We ran DFT-PBEsol on H diffusion along the coincidence interface of Mo(110) with bcc Ta(110) (CSL-type match of 9:8 surface cells, in-plane rotation 19.5°, Ta strain 1.1% and 1.1%) (remark: the same calculation in r2SCAN missed its lab check; an idealized interface; the defect probably lies lower away from the interface; an atom of the conductor has entered the other material) and found that its energy of the interstitial H above the most stable state of H there is 0.00 eV. When H diffusion along the coincidence interface of Ru(0001) with O-terminated α-quartz SiO2(0001) (13:4 heterointerface supercell, azimuthal angle 13.9°, misfit strain of -0.9% and -0.9% accommodated in SiO2) is calculated with DFT-r2SCAN (remark: this method missed its lab check; an idealized interface; metastable, as the host can rebuild around the defect; some host atoms leave their sites in the lowest form), the energy of the interstitial H above the most stable state of H there is 0.00 eV.